Computed values

## NiRhHg$_{4}$ (I4/mmm, tetragonal)
GGA-PBEsol results
density of states within about 0.4 eV of the Fermi energy: 0.432 states/eV per atom
Voigt–Reuss–Hill shear modulus: 44.17 GPa
isotropic Young's modulus in the Voigt–Reuss–Hill (VRH) scheme: 116.3 GPa
highest Γ-point phonon frequency of the simulation cell: 217.2 cm⁻¹
Poisson's ratio from the Hill-averaged bulk and shear moduli: 0.316
v$_{L}$ (polycrystal): 3.511 km s⁻¹

## GaAl$_{2}$Zn$_{9}$ (P$\bar{1}$, triclinic)
vdW-DF3-opt1 results
density of states within about 0.4 eV of the Fermi energy: 0.279 states/eV per atom

## La3N2S (C2/m)
r2SCAN+SOC results
density of states within about 0.4 eV of the Fermi energy: 0.252 states/eV per atom

## ordered Mg$_{0.25}$Cd$_{0.75}$B$_{2}$ (P6/mmm, hexagonal)
r²SCAN results
density of states within about 0.4 eV of the Fermi energy: 0.203 states/eV per atom
E$_{mix}$ (ref. MgB$_{2}$ and CdB$_{2}$, both P6/mmm): 12.03 meV/atom

## Zn$_{2}$AgAu$_{3}$ (P4/mmm, tetragonal)
mBEEF results
density of states within about 0.4 eV of the Fermi energy: 0.246 states/eV per atom

## ZnPt$_{2}$ScSr (F222, orthorhombic)
LDA results
density of states within about 0.4 eV of the Fermi energy: 0.535 states/eV per atom

## AgPd$_{4}$Sr (F$\bar{4}$3m, cubic)
GAM results
density of states within about 0.4 eV of the Fermi energy: 0.663 states/eV per atom

## NiCo$_{3}$Zr$_{8}$ (P422, tetragonal)
r²SCAN results
density of states within about 0.4 eV of the Fermi energy: 1.093 states/eV per atom
highest Γ-point phonon frequency of the simulation cell: 218.8 cm⁻¹
E$_{mix}$ (ref. Zr$_{2}$Co and Zr$_{2}$Ni, both I4/mcm): 5.249 meV/atom